| compound | case | functional | remark | harmonic wavenumber [cm-1] |
|---|---|---|---|---|
| low-cristobalite SiO2(101) (single-silanol coverage: 4.9 nm⁻²) | band of the torsion of OH bonded to Si (one mode per cell) at the reacting site before the step O-Hf(OMe)3* + H2S → O-Hf(OMe)2(SH)* + MeOH (earlier: Hf(OMe)4 monomer binds at O-H and loses OMe as MeOH), 1.6 nm² cell | PBEsol | such values missed their lab check in r2SCAN+rVV10 | 766 |